Computed values

Formula	Space group	Theory	Band edge's slope at 300 K (valence edge at a fixed lattice) [meV/K]	Band edge's zero point shift (valence edge at a fixed lattice) [meV]	Band edge's shift at 300 K (valence edge at a fixed lattice) [meV]
BiO2	C2/c, monoclinic	DFT-r2SCAN	0.43	205	291